Crystal & Symmetry & Case & Theory & Shortest Er–O separation, defect charge +1 [Å] & Er dopant offset from the lattice site at q = +1 [Å] & Shortest Er–O separation, defect charge -1 [Å] & Er dopant offset from the lattice site at q = -1 [Å] \\
\hline
rhombohedral BaTiO3 & R3m & Er on Ti's site & hybrid DFT (HSE06) & 2.15 & 0.20 & 2.17 & 0.13 \\